{"compound": "film of cubic Th(111) on monoclinic Ba₂TiO₄(010)", "method": "r2SCAN+rVV10 with HSE06 band edges", "remark": "this method failed a lab check: a barrier's change between two metals on one substrate", "n-type barrier height [eV]": 1.41, "p-type barrier height [eV]": 4.35}
{"compound": "film of cubic HfRu(110) on rhombohedral CaSnO₃(10-14)", "method": "r2SCAN+rVV10 with HSE06 band edges", "remark": "this method failed a lab check: a barrier's change between two metals on one substrate", "n-type barrier height [eV]": 0.24, "p-type barrier height [eV]": 4.57}
{"compound": "amorphous Lu0.6Sc0.4O1.5 on 4H-SiC", "method": "r2SCAN with hybrid band edges", "remark": "a learned potential made the glass; this method failed a lab check: barrier for electrons", "ΔE_c (Lu₀.₆Sc₀.₄O₁.₅ minus 4H-SiC) [eV]": 0.372}
{"compound": "film of monoclinic Pt₃Si(11-1) on trigonal HfS₂(0001)", "method": "r2SCAN+rVV10 with HSE06 band edges", "remark": "this method failed a lab check: a barrier's change between two metals on one substrate", "n-type barrier height [eV]": 0.25, "p-type barrier height [eV]": 1.59}
{"compound": "AlSb(110) covered by Y", "method": "r2SCAN with HSE06 band edges", "remark": "this method failed a lab check: a barrier's change between two contacts on one III–V crystal; this method failed a lab check: a barrier's change between two nitrides or other such compounds on Si or Ge", "n-type barrier height [eV]": 0.70, "p-type barrier height [eV]": 0.87}
{"compound": "TiB2 on AlAs(001)", "method": "r2SCAN with HSE06 band edges", "remark": "this method failed a lab check: a barrier's change between two contacts on one III–V crystal; this method failed a lab check: a barrier's change between two nitrides or other such compounds on Si or Ge", "n-type barrier height [eV]": 0.72, "p-type barrier height [eV]": 1.27}
{"compound": "CdZnTe₂(001) covered by NbIr₃", "method": "r2SCAN with HSE06 band edges", "remark": "this method failed its lab check", "n-type barrier height [eV]": 0.77, "p-type barrier height [eV]": 0.70}
{"compound": "In_Si substitutional impurity at the NiSi(001)∥Si(001) interface", "system": "1.12×10¹⁴ per cm²", "method": "r2SCAN", "remark": "an idealized interface; this method failed its lab check", "electron barrier height [eV]": 0.63, "hole Schottky barrier height [eV]": 0.15}
{"compound": "film of hexagonal ZrNi₃(10-10) on monoclinic HfO₂(10-1)", "method": "r2SCAN+rVV10 with HSE06 band edges", "remark": "this method failed a lab check: a barrier's change between two metals on one substrate", "n-type barrier height [eV]": 1.59, "p-type barrier height [eV]": 4.08}
{"compound": "film of rhombohedral PtCoO₂(01-12) on cubic BN(110)", "method": "r2SCAN+rVV10 with HSE06 band edges", "remark": "this method failed a lab check: a barrier's change between two metals on one substrate", "n-type barrier height [eV]": 3.35, "p-type barrier height [eV]": 2.44}
{"compound": "α-Ga₂O₃(0001) covered by ZrVSi", "method": "r2SCAN with HSE06 band edges", "remark": "this method failed its lab check", "n-type barrier height [eV]": -0.08, "p-type barrier height [eV]": 4.70}
{"compound": "6H-SiC(000-1) covered by YH₂", "method": "r2SCAN with HSE06 band edges", "remark": "this method failed its lab check", "n-type barrier height [eV]": 1.68, "p-type barrier height [eV]": 1.23}